Computed values

Crystal	Space group	System	Method	Remark	Bulk resistivity at room temperature [μΩ·cm]
Pd3Zn	P-6m2, no. 187	at the lattice parameters of Cu3Zn	PBEsol	-	3.3
Mg2ZrIn	P4/mmm	-	PBEsol	-	16.8
Ti4V2CN5	P3m1, no. 156	-	PBEsol	-	57.4
LaZnPN	R3m, no. 160	-	r2SCAN	-	78.1
ZrTaB4	P6/mmm, no. 191	1/1 superlattice	r2SCAN	-	6.4
Sc4InN2S	P-6m2, no. 187	-	r2SCAN	doubtful	28.2
SrPtAs	P63/mmc, no. 194	-	PBEsol	doubtful	52.8
CuZnIn	F-43m, no. 216	-	PBEsol	-	4.7
TiAuIn2	P4/mmm	-	r2SCAN	-	23.5
MoPt	P21/m, no. 11	-	PBEsol	-	22.6
ScZrGa	P4/nmm, no. 129	-	PBEsol	-	48.1
Zr2PtSi2	Immm, no. 71	-	r2SCAN	-	21.0
Hf3TiCN3	Pmm2, no. 25	-	PBEsol	-	17.1
Sc2AgCu	Cmcm, no. 63	-	PBEsol	-	26.4
AlCu3	Cmmm	on the lattice of NiCu3	PBEsol	-	3.9
Ta2VN3	Ima2	-	PBEsol	-	14.9
Ca2AlSi3	Imm2, no. 44	-	PBEsol	-	37.4
ScRuRh2B	P4/mmm	-	r2SCAN	-	17.7
BaMgGa	P4/nmm, no. 129	-	r2SCAN	-	51.5
TiAgNiAl	F-43m	-	PBEsol	-	48.6
CoAlSi	P21/m, no. 11	-	PBEsol	-	35.3
Sc2WMo	P4mm	-	PBEsol	-	17.4
PtB	P4/nmm	-	PBEsol	doubtful	15.0
HfZrB2	Amm2	-	r2SCAN	-	23.2